Relaxed structures from a DFT study of Ir on Ti's site in TiO2 (P42/mnm)

They can include metastable forms and reference structures, such as a clean host or a free molecule. Learned potentials proposed many of the starting structures, and made any amorphous part.

A periodic cell (IrO96Ti47, charge -2, net moment 1 μB), relaxed in HSE06:
144
Lattice="0 9.1924 8.8595 9.1924 0 -8.8595 0 9.1924 -8.8595" pbc="T T T"
O 7.785 7.783 -14.769
O 8.305 5.496 -13.295
O 5.493 8.305 -13.296
O 8.281 10.077 -13.276
Ti 6.895 11.411 -13.273
Ti 9.182 4.571 -11.8
O 7.789 7.788 -11.809
Ti 4.554 9.158 -11.801
O 6.006 10.604 -11.81
O 7.795 12.38 -11.813
Ti 6.848 6.855 -10.365
Ti 6.967 11.471 -10.353
O 8.299 5.493 -10.337
O 5.491 8.298 -10.336
O 3.72 10.081 -10.342
O 8.292 10.089 -10.326
O 5.51 12.909 -10.349
O 8.308 14.682 -10.342
O 7.78 3.193 -8.861
O 6.008 6.009 -8.86
O 3.189 7.782 -8.863
O 7.794 7.793 -8.856
Ti 9.156 9.107 -8.879
Ti 4.653 9.246 -8.853
O 5.999 10.601 -8.86
O 7.793 12.392 -8.86
Ti 9.189 13.788 -8.855
O 7.76 16.954 -8.855
Ti 4.626 13.762 -8.843
Ti 6.872 2.309 -7.397
O 5.488 3.709 -7.383
O 3.707 5.49 -7.382
O 8.296 5.494 -7.387
Ti 2.318 6.89 -7.395
Ti 6.85 6.855 -7.392
O 5.493 8.298 -7.386
O 3.718 10.075 -7.384
O 8.291 10.093 -7.383
Ti 2.299 11.493 -7.397
Ti 6.946 11.464 -7.361
O 5.489 12.903 -7.383
O 8.306 14.68 -7.383
Ti 6.894 16.085 -7.406
O 8.253 0.938 -7.326
O 0.937 8.256 -7.327
Ti 0.011 9.207 -5.996
O 5.986 1.414 -5.899
O 3.195 3.195 -5.91
O 7.783 3.205 -5.9
Ti 9.143 4.536 -5.907
Ti 4.563 4.568 -5.889
O 1.414 5.985 -5.899
O 6.008 6.009 -5.909
O 3.206 7.785 -5.902
O 7.791 7.793 -5.907
Ti 4.554 9.154 -5.905
O 6.002 10.611 -5.908
O 7.787 12.389 -5.911
Ti 4.573 13.823 -5.927
O 6.002 15.197 -5.894
Ti 9.163 9.215 -5.843
O 1.374 10.567 -5.839
O 3.226 12.421 -5.83
Ti 2.303 11.495 -4.503
Ti 6.916 16.087 -4.457
Ti 2.334 2.32 -4.371
O 5.495 3.71 -4.435
O 3.708 5.498 -4.439
O 8.304 5.496 -4.428
Ti 2.286 6.859 -4.407
Ti 6.921 6.918 -4.443
O 0.89 8.28 -4.416
O 5.496 8.307 -4.43
O 3.703 10.078 -4.435
O 8.296 10.091 -4.443
Ti 6.838 11.51 -4.443
O 0.884 12.896 -4.435
O 5.503 12.905 -4.417
O 3.71 14.697 -4.42
O 3.207 3.204 -2.992
O 1.416 5.999 -2.954
O 6.004 6.003 -2.966
O 3.192 7.788 -2.955
O 7.785 7.788 -2.954
Ti 0.019 9.138 -2.998
Ti 4.631 9.227 -2.954
O 5.98 10.612 -2.969
O 7.784 12.404 -2.96
Ti 0.007 13.804 -2.954
Ti 4.54 13.761 -2.965
O 1.415 15.176 -2.97
O 6.005 15.2 -2.95
O 3.206 16.979 -2.961
Ti 4.656 4.584 -2.948
O 1.398 10.591 -2.931
O 3.194 12.39 -2.935
O 8.241 10.131 -1.552
O 0.933 17.437 -1.556
O 0.888 3.721 -1.483
O 3.716 5.512 -1.491
Ti 2.383 6.883 -1.489
Ti 6.896 6.911 -1.49
O 0.89 8.297 -1.473
O 5.49 8.31 -1.483
O 3.703 10.084 -1.476
Ti 2.247 11.452 -1.51
Ti 6.907 11.55 -1.458
O 0.89 12.897 -1.476
O 5.487 12.904 -1.476
O 3.707 14.682 -1.477
Ti 2.328 16.094 -1.451
Ti 2.297 2.302 -1.394
O 1.395 1.397 -0.081
O 3.235 3.235 -0.071
Ti 0.043 4.662 0.008
O 1.41 5.999 -0.002
O 6.005 6.005 -0.006
O 3.201 7.792 -0.003
Ti 4.588 9.21 0.005
Ir 9.184 9.186 -0.018
O 1.409 10.603 0.003
O 5.996 10.607 -0.001
O 3.197 12.392 0.003
Ti 4.524 13.714 0.004
O 1.412 15.192 -0.001
O 0.88 3.719 1.476
O 3.709 5.491 1.475
Ti 2.264 6.942 1.496
O 0.9 8.291 1.466
O 5.486 8.306 1.477
O 3.702 10.084 1.471
Ti 2.25 11.438 1.49
O 0.89 12.897 1.474
O 1.414 6.007 2.949
O 3.194 7.792 2.946
O 1.402 10.594 2.936
Ti 4.6 9.172 2.965
Ti 0.02 13.798 2.96
Ti 2.238 6.883 4.423
O 0.896 8.295 4.415
O 3.703 10.08 4.43
O 0.888 12.896 4.429
O 1.405 10.599 5.885
Ti 0.024 9.235 5.988

A periodic cell (IrO96Ti47, charge -1), relaxed in HSE06:
144
Lattice="0 9.1924 8.8595 9.1924 0 -8.8595 0 9.1924 -8.8595" pbc="T T T"
O 7.783 7.786 -14.768
Ti 9.148 9.17 -14.839
O 8.302 5.495 -13.293
O 5.494 8.306 -13.291
O 8.299 10.089 -13.281
Ti 9.188 9.253 -11.859
Ti 9.163 4.535 -11.819
O 7.788 7.788 -11.808
Ti 4.574 9.144 -11.82
O 6 10.602 -11.809
O 7.783 12.385 -11.811
Ti 6.936 6.955 -10.35
Ti 6.892 11.418 -10.362
O 8.296 5.492 -10.333
O 5.489 8.299 -10.338
O 3.706 10.082 -10.337
O 8.296 10.089 -10.339
O 5.486 12.898 -10.334
O 8.303 14.678 -10.335
O 7.779 3.197 -8.86
Ti 4.622 4.605 -8.852
Ti 9.164 4.633 -8.864
O 5.997 6.002 -8.854
O 3.192 7.783 -8.86
O 7.784 7.788 -8.862
Ti 4.585 9.231 -8.869
O 5.996 10.592 -8.863
O 7.79 12.386 -8.855
Ti 4.642 13.751 -8.86
Ti 9.132 13.766 -8.857
O 5.998 15.191 -8.856
Ti 6.912 2.343 -7.404
O 5.481 3.711 -7.383
O 3.706 5.486 -7.379
O 8.298 5.491 -7.386
Ti 2.33 6.923 -7.403
Ti 6.853 6.881 -7.389
O 5.489 8.298 -7.382
O 3.703 10.079 -7.382
O 8.295 10.087 -7.385
Ti 2.243 11.456 -7.366
Ti 6.968 11.451 -7.373
O 5.485 12.895 -7.385
O 8.301 14.676 -7.381
Ti 6.843 16.066 -7.401
O 8.255 0.942 -7.318
O 0.937 8.262 -7.314
O 5.984 1.415 -5.897
O 3.188 3.192 -5.905
O 7.776 3.211 -5.896
Ti 4.526 4.568 -5.893
O 1.411 5.987 -5.895
O 6.004 6.006 -5.904
O 3.207 7.781 -5.894
O 7.788 7.785 -5.906
Ti 9.167 9.136 -5.86
Ti 4.623 9.197 -5.911
O 1.406 10.6 -5.911
O 5.998 10.593 -5.909
O 3.194 12.383 -5.901
O 7.78 12.375 -5.908
Ti 4.572 13.721 -5.903
O 6.003 15.194 -5.897
Ti 6.903 16.06 -4.458
Ti 6.89 2.367 -4.421
O 5.488 3.705 -4.431
O 3.703 5.488 -4.428
O 8.301 5.494 -4.425
Ti 6.901 6.836 -4.437
Ti 2.284 6.96 -4.419
O 0.895 8.299 -4.421
O 5.491 8.304 -4.424
O 3.697 10.083 -4.434
O 8.294 10.086 -4.438
Ti 2.322 11.453 -4.405
Ti 6.931 11.491 -4.449
O 0.888 12.892 -4.433
O 5.486 12.896 -4.431
O 3.704 14.679 -4.43
O 3.19 3.192 -2.963
O 5.998 5.998 -2.962
O 3.189 7.788 -2.951
Ti 4.625 9.169 -2.954
O 1.405 10.596 -2.956
O 5.979 10.605 -2.961
O 3.187 12.378 -2.953
O 7.777 12.4 -2.968
Ti 0.037 13.784 -2.951
Ti 4.623 13.845 -2.965
O 1.412 15.172 -2.961
O 6.001 15.195 -2.957
O 3.207 16.972 -2.969
Ti 4.586 4.64 -2.935
O 1.405 6.005 -2.949
O 7.785 7.784 -2.944
O 0.887 3.707 -1.482
O 3.701 5.489 -1.479
Ti 2.244 6.857 -1.497
Ti 6.937 6.937 -1.486
O 0.897 8.295 -1.465
O 5.484 8.303 -1.479
O 3.7 10.086 -1.471
O 8.249 10.132 -1.544
Ti 2.345 11.538 -1.456
Ti 6.82 11.461 -1.466
O 0.893 12.895 -1.475
O 5.483 12.903 -1.477
O 3.708 14.679 -1.481
Ti 2.269 16.032 -1.458
O 0.937 17.445 -1.545
Ti 2.321 2.349 -1.446
O 1.421 1.426 -0.006
O 3.191 3.194 -0.002
O 1.402 5.993 -0.002
O 3.196 7.787 0.006
O 7.767 7.77 0.004
Ti 0.062 9.158 0.009
Ti 4.526 9.174 0
O 1.404 10.598 0.004
O 5.998 10.607 0.001
O 3.189 12.386 -0.003
O 1.411 15.195 0.002
O 0.885 3.703 1.481
O 3.7 5.489 1.478
Ti 2.359 6.867 1.488
O 0.891 8.297 1.472
O 5.484 8.303 1.481
O 3.7 10.086 1.476
Ti 2.248 11.468 1.5
O 0.893 12.894 1.478
Ti 4.669 9.252 2.949
Ti 0.04 4.6 2.95
O 1.404 5.995 2.951
O 3.186 7.777 2.951
O 1.405 10.598 2.951
Ti 0.066 13.847 2.951
Ti 2.314 6.931 4.415
O 0.896 8.293 4.421
O 3.697 10.082 4.432
O 0.886 12.892 4.434
Ti 2.297 11.452 4.465
O 1.405 10.599 5.906
Ti 0.008 9.214 5.996
Ir -0.001 9.193 8.857

A periodic cell (IrO96Ti47, net moment 1 μB), relaxed in HSE06:
144
Lattice="0 9.1924 8.8595 9.1924 0 -8.8595 0 9.1924 -8.8595" pbc="T T T"
O 7.783 7.782 -14.763
O 8.3 5.49 -13.289
Ti 6.918 6.92 -13.275
O 5.494 8.302 -13.288
O 8.297 10.085 -13.279
O 7.787 7.786 -11.811
Ti 4.61 9.156 -11.812
Ti 9.144 9.206 -11.811
O 5.998 10.602 -11.81
O 7.779 12.387 -11.807
Ti 6.919 11.546 -10.359
O 8.297 5.485 -10.333
Ti 6.888 6.813 -10.329
O 5.487 8.297 -10.334
O 3.704 10.086 -10.336
O 8.297 10.084 -10.334
O 5.489 12.9 -10.33
O 8.306 14.688 -10.337
O 7.784 3.184 -8.858
O 6.004 5.999 -8.858
O 3.186 7.784 -8.86
O 7.788 7.783 -8.857
Ti 9.159 9.139 -8.855
Ti 4.645 9.199 -8.86
O 1.39 10.578 -8.861
O 5.999 10.592 -8.853
O 3.178 12.367 -8.858
O 7.788 12.391 -8.862
Ti 4.654 13.825 -8.859
Ti 9.137 13.813 -8.867
Ti 6.859 2.264 -7.402
O 5.479 3.707 -7.379
O 3.702 5.484 -7.382
O 8.295 5.485 -7.383
Ti 2.258 6.852 -7.397
Ti 6.903 6.855 -7.384
O 5.484 8.293 -7.383
O 3.701 10.084 -7.382
O 8.297 10.083 -7.387
Ti 6.894 11.426 -7.378
Ti 2.36 11.499 -7.378
O 5.49 12.897 -7.387
O 8.301 14.687 -7.384
O 8.264 0.921 -7.32
O 0.906 8.277 -7.344
Ti 6.876 16.151 -7.347
O 5.985 1.414 -5.896
O 3.185 3.191 -5.904
O 7.78 3.202 -5.896
Ti 9.135 4.518 -5.908
Ti 4.613 4.628 -5.908
O 1.405 5.999 -5.9
O 5.999 6 -5.906
O 3.193 7.786 -5.899
O 7.788 7.784 -5.909
Ti 4.55 9.117 -5.907
Ti 0.035 9.263 -5.904
O 1.407 10.593 -5.903
O 6.009 10.601 -5.91
O 3.19 12.38 -5.905
O 7.79 12.387 -5.91
Ti 4.664 13.782 -5.898
Ti 9.136 13.776 -5.903
O 6 15.196 -5.908
Ti 2.335 2.324 -4.443
Ti 6.825 2.303 -4.421
O 0.893 3.704 -4.428
O 5.485 3.706 -4.428
O 3.704 5.49 -4.425
O 8.303 5.494 -4.43
Ti 2.239 6.906 -4.425
Ti 6.949 6.921 -4.432
O 0.891 8.299 -4.418
O 5.49 8.302 -4.43
O 3.702 10.085 -4.43
O 8.301 10.086 -4.441
Ti 6.911 11.437 -4.439
Ti 2.325 11.505 -4.417
O 0.89 12.89 -4.43
O 5.491 12.897 -4.435
O 3.707 14.678 -4.433
Ti 2.302 16.034 -4.443
O 3.192 3.188 -2.955
Ti 0.037 4.586 -2.955
Ti 4.582 4.656 -2.952
O 1.404 6.001 -2.951
O 6.002 6.004 -2.95
O 7.781 7.788 -2.957
Ti 4.633 9.237 -2.965
O 1.404 10.6 -2.95
O 5.997 10.599 -2.963
O 3.191 12.383 -2.958
O 7.789 12.387 -2.956
Ti 0.04 13.823 -2.956
O 1.413 15.18 -2.968
O 6.004 15.191 -2.953
O 3.207 16.973 -2.96
O 3.188 7.788 -2.948
Ti 4.583 13.775 -2.947
Ti 2.35 2.284 -1.483
O 0.896 3.704 -1.476
O 3.707 5.491 -1.474
Ti 6.864 6.928 -1.503
Ti 2.327 6.966 -1.489
O 0.893 8.299 -1.472
O 5.497 8.306 -1.477
O 3.703 10.088 -1.476
O 8.281 10.105 -1.515
Ti 2.231 11.47 -1.473
Ti 6.94 11.552 -1.468
O 0.891 12.895 -1.478
O 5.486 12.897 -1.477
O 3.708 14.674 -1.481
Ti 2.346 16.125 -1.459
O 0.926 17.459 -1.541
Ir 0.005 0.004 0
Ti 0.064 4.611 0.004
O 1.404 5.996 0.005
O 6.009 6.011 -0.002
O 3.196 7.791 -0.004
O 7.804 7.808 0
Ti 4.562 9.226 -0.004
O 1.403 10.602 -0.001
O 5.999 10.601 0.002
O 3.188 12.386 0.001
Ti 4.55 13.738 0.006
O 1.407 15.196 -0.001
O 0.89 3.701 1.479
O 3.706 5.489 1.471
Ti 2.312 6.834 1.488
O 0.892 8.299 1.473
O 5.494 8.304 1.478
O 3.702 10.082 1.475
Ti 2.236 11.527 1.479
O 0.891 12.895 1.477
O 3.198 7.786 2.949
Ti 4.546 9.189 2.949
O 1.417 6.002 2.95
Ti 0.045 9.175 2.956
O 1.405 10.598 2.951
O 0.897 8.299 4.42
O 3.699 10.084 4.431
Ti 0.06 9.225 5.914
O 1.403 10.598 5.906

A periodic cell (IrO96Ti47, charge +1, net moment 2 μB), relaxed in HSE06:
144
Lattice="0 9.1924 8.8595 9.1924 0 -8.8595 0 9.1924 -8.8595" pbc="T T T"
O 7.79 7.785 -14.765
O 8.304 5.492 -13.286
Ti 6.957 6.86 -13.261
O 5.494 8.302 -13.288
O 8.301 10.087 -13.276
O 7.791 7.784 -11.808
Ti 4.64 9.149 -11.807
Ti 9.177 9.182 -11.777
O 5.999 10.597 -11.806
O 7.783 12.386 -11.811
Ti 9.182 13.839 -11.814
O 8.293 5.481 -10.335
Ti 6.913 6.829 -10.327
O 5.481 8.293 -10.335
O 3.697 10.083 -10.333
O 8.297 10.08 -10.333
Ti 6.839 11.46 -10.343
O 5.489 12.899 -10.331
O 8.3 14.689 -10.334
O 7.79 3.183 -8.858
Ti 9.169 4.544 -8.852
O 5.998 5.996 -8.86
O 3.184 7.788 -8.857
O 7.784 7.782 -8.86
Ti 4.555 9.162 -8.866
Ti 9.154 9.15 -8.859
O 1.349 10.539 -8.859
O 5.999 10.596 -8.859
O 7.785 12.386 -8.857
Ti 9.119 13.749 -8.854
Ti 4.678 13.867 -8.86
O 6.017 15.208 -8.859
O 8.294 0.896 -7.353
Ti 6.876 2.297 -7.393
O 5.485 3.703 -7.382
O 3.705 5.484 -7.382
O 8.295 5.48 -7.384
Ti 2.3 6.875 -7.388
Ti 6.829 6.889 -7.388
O 0.897 8.293 -7.353
O 5.483 8.292 -7.384
O 3.696 10.086 -7.384
O 8.297 10.08 -7.386
Ti 6.872 11.482 -7.377
O 5.489 12.899 -7.387
O 8.303 14.689 -7.386
Ti 2.341 11.557 -7.349
Ti 6.918 16.094 -7.323
O 6.003 1.404 -5.907
O 3.195 3.19 -5.904
O 7.787 3.19 -5.901
Ti 4.568 4.566 -5.906
Ti 9.18 4.656 -5.913
O 1.408 5.999 -5.907
O 6 6.005 -5.904
O 3.188 7.788 -5.902
O 7.785 7.789 -5.91
Ti 4.595 9.246 -5.903
Ti 9.17 9.162 -5.941
O 1.403 10.599 -5.901
O 5.995 10.599 -5.913
O 3.189 12.386 -5.912
O 7.784 12.382 -5.908
Ti 4.618 13.802 -5.899
O 6.01 15.196 -5.915
Ti 0.041 9.233 -5.845
Ti 6.852 6.95 -4.456
Ti 6.943 2.356 -4.423
O 0.896 3.703 -4.431
O 5.49 3.709 -4.424
O 3.709 5.488 -4.423
O 8.302 5.492 -4.43
Ti 2.35 6.946 -4.422
O 0.896 8.301 -4.417
O 5.492 8.301 -4.434
O 3.705 10.088 -4.429
O 8.301 10.087 -4.443
Ti 2.237 11.529 -4.398
Ti 6.945 11.542 -4.434
O 0.895 12.896 -4.426
O 5.489 12.9 -4.436
O 3.71 14.681 -4.435
Ti 2.356 16.134 -4.433
Ti 0.034 4.561 -2.958
Ti 4.612 4.617 -2.96
O 3.192 7.786 -2.953
O 7.785 7.79 -2.953
O 1.403 10.601 -2.951
O 5.999 10.599 -2.953
O 3.189 12.386 -2.954
O 7.791 12.381 -2.96
Ti 4.585 13.779 -2.951
O 1.404 15.194 -2.952
O 6.005 15.19 -2.956
O 3.192 16.979 -2.96
O 3.195 3.187 -2.947
O 1.408 5.995 -2.946
O 6.003 6.01 -2.945
Ti 4.571 9.248 -2.945
Ti 2.377 2.332 -1.51
O 0.893 3.693 -1.476
O 3.707 5.487 -1.472
Ti 2.263 6.838 -1.479
Ti 6.888 6.94 -1.533
O 0.889 8.296 -1.473
O 5.497 8.3 -1.473
O 3.703 10.082 -1.476
O 8.294 10.087 -1.506
Ti 2.249 11.517 -1.466
Ti 6.842 11.456 -1.47
O 0.891 12.894 -1.475
O 5.484 12.895 -1.477
O 3.704 14.676 -1.477
Ti 2.264 16.037 -1.465
O 0.896 17.485 -1.506
Ir 0.014 0.013 0
O 3.162 3.161 0
O 1.405 5.997 -0.002
O 3.194 7.785 0.002
O 7.838 7.837 -0.001
Ti 4.54 9.131 0
O 1.407 10.599 0
O 6.01 10.6 0.001
O 3.191 12.384 0
Ti 4.566 13.756 0
O 1.408 15.201 0
O 0.893 3.697 1.474
O 3.708 5.489 1.472
Ti 2.299 6.863 1.488
O 0.889 8.296 1.473
O 5.5 8.3 1.474
O 3.703 10.083 1.476
Ti 2.291 11.444 1.462
O 0.892 12.895 1.476
O 1.405 5.998 2.947
Ti 0.075 13.799 2.945
O 3.192 7.78 2.95
Ti 4.663 9.217 2.954
O 1.409 10.595 2.951
O 0.895 8.3 4.417
O 3.704 10.086 4.424
Ti 2.331 11.425 4.399
Ti 0.038 9.231 5.844
O 1.408 10.593 5.9

A periodic cell (IrO96Ti47, charge +2, net moment 3 μB), relaxed in HSE06:
144
Lattice="0 9.1924 8.8595 9.1924 0 -8.8595 0 9.1924 -8.8595" pbc="T T T"
O 7.804 7.796 -14.784
O 8.298 5.489 -13.288
Ti 6.954 6.843 -13.259
O 8.302 10.082 -13.295
O 7.795 7.789 -11.816
Ti 4.623 9.138 -11.805
Ti 9.164 9.165 -11.753
O 6.006 10.598 -11.819
O 7.785 12.385 -11.81
Ti 9.135 13.807 -11.813
O 8.296 5.489 -10.336
Ti 6.886 6.815 -10.333
O 5.489 8.297 -10.337
O 3.711 10.092 -10.334
O 8.301 10.082 -10.337
Ti 6.921 11.538 -10.338
O 5.492 12.904 -10.335
O 8.301 14.688 -10.334
O 7.779 3.196 -8.859
O 5.999 5.999 -8.859
O 3.196 7.779 -8.859
O 7.789 7.789 -8.859
Ti 9.127 9.127 -8.859
Ti 4.649 9.249 -8.861
O 6.006 10.599 -8.858
O 7.783 12.381 -8.86
O 8.311 0.892 -7.438
Ti 6.867 2.386 -7.387
O 5.486 3.709 -7.383
O 3.708 5.486 -7.383
O 8.296 5.489 -7.381
Ti 2.382 6.865 -7.387
Ti 6.82 6.877 -7.385
O 0.891 8.312 -7.438
O 5.488 8.295 -7.382
O 3.708 10.092 -7.383
O 8.3 10.081 -7.382
Ti 6.91 11.526 -7.382
Ti 2.327 11.56 -7.363
O 5.49 12.903 -7.384
O 8.302 14.687 -7.386
Ti 6.927 16.081 -7.331
Ti 9.161 9.162 -5.964
O 6.012 1.404 -5.912
O 3.197 3.192 -5.9
O 7.789 3.185 -5.916
Ti 4.55 4.55 -5.865
Ti 9.135 4.613 -5.915
O 1.406 6.01 -5.911
O 6 6.008 -5.901
O 3.18 7.793 -5.916
O 7.789 7.795 -5.903
Ti 4.539 9.201 -5.908
O 1.393 10.592 -5.918
O 6.003 10.6 -5.901
O 3.188 12.387 -5.907
O 7.788 12.381 -5.908
Ti 4.61 13.803 -5.923
O 6.009 15.196 -5.913
Ti 0.025 9.217 -5.8
Ti 6.842 6.953 -4.458
Ti 6.833 2.25 -4.435
O 5.486 3.706 -4.427
O 3.703 5.485 -4.427
O 8.297 5.489 -4.428
Ti 2.248 6.83 -4.435
O 0.89 8.303 -4.436
O 5.489 8.298 -4.43
O 3.699 10.084 -4.43
O 8.303 10.083 -4.423
Ti 6.83 11.44 -4.424
Ti 2.225 11.529 -4.418
O 0.891 12.891 -4.428
O 5.485 12.896 -4.432
O 3.705 14.679 -4.432
Ti 2.25 16.025 -4.424
O 5.489 17.49 -4.431
O 3.195 3.188 -2.952
Ti 0.019 4.543 -2.952
O 1.408 6.003 -2.958
O 3.188 7.789 -2.95
O 1.4 10.599 -2.953
O 3.191 12.391 -2.959
Ti 4.553 13.745 -2.994
O 6.008 15.192 -2.959
Ti 4.61 4.61 -2.936
O 6.002 6.01 -2.947
O 7.796 7.805 -2.935
Ti 4.529 9.213 -2.948
O 6.009 10.599 -2.948
O 7.793 12.373 -2.943
O 1.403 15.205 -2.948
O 3.185 16.982 -2.943
Ti 2.374 2.32 -1.495
O 0.9 3.709 -1.476
O 3.71 5.491 -1.475
Ti 2.341 6.919 -1.478
Ti 6.877 6.938 -1.526
O 0.889 8.301 -1.477
O 5.494 8.303 -1.472
O 3.703 10.087 -1.477
Ti 2.222 11.493 -1.47
Ti 6.873 11.581 -1.473
O 0.894 12.894 -1.477
O 5.486 12.901 -1.476
O 3.709 14.68 -1.476
Ti 2.391 16.069 -1.473
O 8.311 10.084 -1.421
O 0.891 17.504 -1.421
Ir 0.013 0.014 0.001
O 1.377 1.377 0
O 3.174 3.175 0
Ti 0.062 4.643 0.002
Ti 4.67 4.671 0
O 1.406 6.006 0
O 6.013 6.013 0
O 3.187 7.784 0.001
O 7.822 7.823 0
Ti 4.649 9.243 -0.002
O 1.409 10.602 0
O 5.997 10.607 0.001
O 3.197 12.39 0
Ti 4.538 13.731 -0.001
Ti 0.04 13.852 0.004
O 1.414 15.19 0
O 0.899 3.711 1.475
O 3.711 5.492 1.476
Ti 2.337 6.914 1.478
O 0.889 8.301 1.478
O 5.495 8.301 1.475
O 3.701 10.086 1.477
Ti 2.287 11.423 1.47
O 0.893 12.895 1.478
Ti 0.01 13.719 2.947
O 1.406 6.006 2.959
O 3.192 7.786 2.951
Ti 4.603 9.133 2.953
O 1.406 10.593 2.954
O 0.889 8.302 4.436
O 3.698 10.084 4.428
Ti 2.335 11.416 4.42
O 0.891 12.891 4.43
Ti 0.023 9.215 5.801
O 1.4 10.585 5.918

A periodic cell (IrO96Ti47, charge +3, net moment 2 μB), relaxed in HSE06:
144
Lattice="0 9.1924 8.8595 9.1924 0 -8.8595 0 9.1924 -8.8595" pbc="T T T"
O 7.807 7.808 -14.784
Ti 9.184 9.242 -14.636
O 8.297 5.494 -13.288
O 5.487 8.301 -13.284
O 8.299 10.088 -13.286
Ti 6.951 6.869 -13.238
O 7.794 7.791 -11.811
Ti 4.608 9.12 -11.814
O 5.997 10.605 -11.814
O 7.783 12.388 -11.807
Ti 9.179 9.165 -11.736
O 8.296 5.487 -10.335
Ti 6.851 6.85 -10.333
O 5.484 8.296 -10.341
O 3.687 10.095 -10.323
O 8.299 10.082 -10.336
Ti 6.904 11.528 -10.338
O 5.488 12.909 -10.334
O 8.299 14.702 -10.327
O 7.782 3.188 -8.86
O 5.995 5.994 -8.859
O 3.195 7.775 -8.859
O 7.784 7.789 -8.859
Ti 9.117 9.133 -8.859
Ir 0.025 9.191 -8.86
Ti 4.599 9.279 -8.861
O 6.001 10.602 -8.859
O 7.782 12.387 -8.859
Ti 4.686 13.855 -8.859
Ti 9.163 13.887 -8.86
O 0.887 8.305 -7.469
O 8.31 0.885 -7.445
Ti 6.872 2.373 -7.389
O 5.49 3.705 -7.383
O 3.718 5.478 -7.384
O 8.297 5.486 -7.384
Ti 2.409 6.826 -7.391
Ti 6.845 6.856 -7.385
O 5.485 8.295 -7.378
O 3.687 10.096 -7.396
O 8.299 10.082 -7.383
Ti 6.903 11.527 -7.382
O 5.488 12.909 -7.385
O 8.299 14.703 -7.392
Ti 2.387 11.581 -7.314
Ti 6.868 16.116 -7.311
Ti 9.18 9.166 -5.982
O 6.011 1.405 -5.908
O 3.195 3.193 -5.899
O 7.794 3.178 -5.916
Ti 4.544 4.55 -5.856
Ti 9.19 4.545 -5.914
O 1.405 6.013 -5.915
O 6.01 6.005 -5.9
O 3.178 7.792 -5.921
O 7.794 7.791 -5.908
Ti 4.604 9.122 -5.904
O 1.398 10.589 -5.918
O 5.997 10.606 -5.905
O 3.197 12.391 -5.894
O 7.783 12.388 -5.912
Ti 9.184 13.738 -5.9
Ti 4.614 13.836 -5.92
O 6.006 15.205 -5.909
Ti 6.957 6.865 -4.479
Ti 6.812 2.265 -4.429
O 5.486 3.711 -4.424
O 3.708 5.489 -4.428
O 8.297 5.494 -4.432
Ti 2.23 6.847 -4.437
O 0.885 8.308 -4.436
O 5.486 8.302 -4.435
O 3.691 10.084 -4.425
O 8.299 10.089 -4.433
Ti 2.305 11.409 -4.396
Ti 6.812 11.457 -4.43
O 0.887 12.891 -4.425
O 5.486 12.903 -4.435
O 3.708 14.681 -4.431
Ti 9.185 9.243 -3.083
O 3.197 3.199 -2.965
O 1.408 6.004 -2.958
O 3.19 7.788 -2.951
O 6.011 10.597 -2.951
O 3.195 12.385 -2.961
Ti 0 13.732 -2.957
Ti 4.542 13.74 -3.003
O 6.011 15.197 -2.959
Ti 0.001 4.542 -2.947
Ti 4.614 4.644 -2.939
O 6.007 6.013 -2.95
O 7.807 7.807 -2.935
Ti 4.581 9.156 -2.949
O 1.401 10.592 -2.949
O 7.794 12.371 -2.943
O 1.405 15.205 -2.945
O 3.178 16.984 -2.939
Ti 2.387 2.388 -1.545
O 0.901 3.696 -1.474
O 3.712 5.493 -1.476
Ti 2.34 6.908 -1.479
Ti 6.87 6.922 -1.548
O 0.888 8.302 -1.473
O 5.502 8.301 -1.476
O 3.704 10.088 -1.477
Ti 2.244 11.492 -1.453
Ti 6.873 11.565 -1.471
O 0.894 12.895 -1.483
O 5.49 12.897 -1.477
O 3.719 14.67 -1.475
Ti 2.41 16.019 -1.469
O 8.31 10.077 -1.415
O 0.887 17.497 -1.391
O 1.324 1.339 0
O 3.163 3.17 0
Ti 0.031 4.671 0.001
O 1.408 6.005 0
O 6.019 6.024 0
O 3.189 7.785 0
O 7.843 7.861 0
Ti 4.595 9.273 0.001
O 1.407 10.61 0
O 5.998 10.607 0
O 3.197 12.392 0
Ti 4.593 13.717 0
O 1.419 15.187 0
O 0.901 3.696 1.473
O 3.712 5.493 1.476
Ti 2.34 6.908 1.479
O 0.888 8.303 1.474
O 5.502 8.301 1.475
O 3.705 10.087 1.478
Ti 2.237 11.503 1.455
O 0.894 12.895 1.483
Ti 4.576 9.161 2.946
O 1.401 10.592 2.949
O 1.408 6.004 2.958
O 3.19 7.788 2.951
Ti 2.231 6.848 4.437
O 0.885 8.308 4.436
O 3.692 10.085 4.425
Ti 2.307 11.408 4.395
O 0.886 12.891 4.425
O 1.398 10.589 5.918
